Crystal, Space group, Case, Method, Remark, Surface energy [J/m²]
tetragonal Cu3Ag4, #139, "(001) slab, 12.6 Å film", SCAN+rVV10, doubtful: it includes the strain energy of another functional's geometry, 1.3
hexagonal Co6ZrSi6, #191, "(10-11) slab, 7.3 Å film", GGA-PBEsol, -, 2.3
hexagonal BiSnCs, #186, "(10-10) slab, 4.0 Å film", N12, doubtful: it includes the strain energy of another functional's geometry, 0.2
rhombohedral SnZn3Ca4, #166, "(10-10) slab, 7.5 Å film", GGA-PBEsol, -, 0.8
Hf4TaN4, I4/m, "(001) surface, 9.1 Å film", WC, doubtful: it includes the strain energy of another functional's geometry, 2.0
tetragonal In2PBi, #122, "(110) slab, 4.5 Å film", PET-OMat-S+D3(BJ) (machine-learned potential), -, 0.5
orthorhombic Pd2Sr2Ba, #36, "(100) slab, 8.9 Å film", PET-MAD-S 1.6 (machine-learned potential), -, 0.6
tetragonal NbHf4C2N3, #107, "(110) slab, 9.0 Å film", r²SCAN, -, 1.6
PtSnTe, Pca21, "(100) surface, 6.5 Å film", HSEsol, doubtful: it includes the strain energy of another functional's geometry, 0.8
monoclinic ZnSc6Se5, #12, "(010) slab, 17.2 Å film", HSE, doubtful: it includes the strain energy of another functional's geometry, 0.9
tetragonal MgCN2, #122, "(110) slab, 6.3 Å film", CHGNet 0.3.0 (machine-learned potential), -, 0.3
barite (BaSO4), -, "(100) slab, 13.3 Å film", HSE12+SOC, doubtful: it includes the strain energy of another functional's geometry, 0.6
SrLa4Te5, I4/mmm, "(100) surface, 6.8 Å film", GGA-PBEsol, -, 0.8
monoclinic GaZnAgS3, #8, "(010) slab, 5.7 Å film", HSE, -, 0.4
FePd3Cu, Cmcm, "(010) surface, 8.9 Å film", vdW-DF-C09, doubtful: it includes the strain energy of another functional's geometry, 2.0
rhombohedral PdPtLa2, #166, "(11-20) slab, 4.2 Å film", PET-MAD-S 1.6 (machine-learned potential), -, 1.0
rhombohedral Cu3Pt3Ti2, #155, "(10-10) slab, 6.1 Å film", r2SCAN+rVV10, doubtful: it includes the strain energy of another functional's geometry, 2.3
cubic RhMnTe, #216, "(110) slab, 10.7 Å film", HSE, doubtful: it includes the strain energy of another functional's geometry, 0.9
Cd2Zn3SSe4, C2, "(100) surface, 13.7 Å film", HSE, -, 0.7
hexagonal Ca3SeC3, #187, "(11-20) slab, 6.1 Å film", HSE, -, 0.9
cubic BiAuSr, #216, "(110) slab, 5.0 Å film", HSE, doubtful: it includes the strain energy of another functional's geometry, 0.5
orthorhombic HgMg2S3, #43, "(010) slab, 18.2 Å film", HSE, -, 0.4
tetragonal Al3CuRh2, #123, "(110) slab, 8.3 Å film", HSE, doubtful: it includes the strain energy of another functional's geometry, 1.8
orthorhombic Ca2GeP2, #36, "(100) slab, 5.7 Å film", PBEsol+D3(BJ), doubtful: it includes the strain energy of another functional's geometry, 1.1